Simulation summary

Calculations on Cu at the (11-24)[1-100] symmetric tilt grain boundary of hcp Ru (0.65 nm² per solute atom) with GGA-PBEsol (remark: the same calculation in r2SCAN missed its lab check) yield a segregation energy from a substitutional site in bulk Ru (negative if bound) (most stable site) of -0.58 eV. With r²SCAN, we obtain for Ti at the coincidence interface of Ru(0001) with TiN(001) (substituting on the most compressed Ru site, one solute atom per 1.01 nm², matched at 16:11 surface cells, rotated by 4.3°, TiN strained by 3.1% and -0.2%) (remark: not checked against measurements; an idealized interface, with no sites tried inside the TiN) a segregation energy from a substitutional site in bulk Ru (negative if bound) of -0.29 eV.